{"compound": "Al2BAs3", "space_group": "I-4m2", "system": "at 8 GPa", "method": "rSCAN", "volume [Å³/atom]": 18}
{"compound": "CuHg2AlSe4", "space_group": "I-4", "method": "ωB97X", "volume [Å³/atom]": 26}
{"compound": "Rb₂Se₂Zn", "space_group": "Ibam, No. 72", "method": "DFT-LDA", "volume [Å³/atom]": 30}
{"compound": "NbVRh2Pt2Zn2", "space_group": "C222", "method": "OFR2", "volume [Å³/atom]": 14}